Computed values

Co7PtNi2 (P3m1); r2SCAN; crystallographic density Dx: 10.61 g cm⁻³; mean nearest-neighbor separation: 2.446 angstrom; a-axis lattice constant: 2.540 angstrom; unit cell dimension c: 20.30 angstrom; average of the 12 shortest interatomic distances from the Pt site: 2.616 angstrom
elpasolite Cs2NaYBr6 (Fm-3m), +1.6% biaxial strain in the (001) plane, other dimensions held; PBE0@PBE; theoretical lowest direct bandgap: 6.406 eV
Sr2BiSbO6 (R-3); r2SCAN; V/N: 14.8 Å³ per atom
HgLi2AcBi2 (P-3m1); SCAN; average DOS within approximately ±0.2 eV of the Fermi level: 0.388 states/eV per atom